DFT results

| Crystal | Symmetry | Method | V/N [Å³/atom] |
|---|---|---|---|
| beryllium carbonate (BeCO₃) | Fddd | r²SCAN | 13 |